{"compound": "MgPbO2", "space_group": "P4/nmm, No. 129", "method": "PBEsol", "softest optical mode frequency at q = 0 (negative if unstable) [cm⁻¹]": -91.62, "⟨ε∞⟩": 4.441}